DFT results

Crystal, Symmetry, Case, Theory, Remark, Result
In7GaO12, C2/c, neutral O vacancy, r²SCAN, -, change of the net moment by a vacancy 0.00 μB
ordered Li₂Cd₀.₅Zn₀.₅In₂Se₂S₃, "Pmc2₁, orthorhombic", -, r2SCAN+rVV10, -, density 4.11 g/cm³; energy above competing phases 23 meV/atom; cohesive energy 3.48 eV/atom
Mn₆In₂C₃, "P4₂/m, tetragonal", -, r²SCAN, -, shear modulus 58 GPa; Young's modulus 149 GPa
KNbTe2, P63/mmc, -, r2SCAN+rVV10, with spin-orbit coupling, energy above competing phases 31 meV/atom
beta-lithium orthotantalate, "C2/c, monoclinic", H at an interstitial site, "derived from HSE06, and from the study of a defect (r2SCAN, against HSE06's band edges)", -, formation energy of H⁺ at hydrogen's donor level 2.57 eV
Cu₆Cd₅ZnAl₆S₁₈, "Cm, monoclinic", non-spin-polarized, r2SCANh, -, formation energy -0.94 eV per atom
Hf₂Si₃, "P4̄m2, tetragonal", -, r²SCAN, -, density 8.30 g/cm³; energy above competing phases 310 meV/atom; cohesive energy 5.72 eV/atom; states at Fermi level 0.36 per eV per atom
KNa₂AuO₂, "Pnnm, orthorhombic", (110) face, r²SCAN, -, surface energy 0.51 J/m²
Nb₂Co₁₂P₇, "P6̄, hexagonal", -, r²SCAN, -, formation energy -0.59 eV per atom
ZnGa2SnN4, I-42m, -, r²SCAN, -, bulk modulus 173 GPa
CsAlTe₂, "C2/c, monoclinic", -, HSE06, -, formation energy -0.99 eV per atom
YFe₂O₅, "P2₁/c, monoclinic", -, r2SCAN+U, -, shear modulus 74 GPa; Young's modulus 194 GPa
Gd6Al9SiO23N, C2, -, HSE06, -, calculated band gap 4.17 eV
Ta₂RuAu, "P4/mmm, tetragonal", -, r²SCAN, -, bulk modulus 226 GPa
K₃NaSn₂Se, "Fd3̄m, cubic", -, r2SCAN+rVV10, -, volume 37.5 Å³ per atom
Pt₄Ag₃Au₅, "P3̄m1, trigonal", (0001) face, the study of adsorption in BEEF-vdW (on RPBE's structures), -, spread of the adsorption energy of OH over BEEF-vdW's ensemble 0.18 eV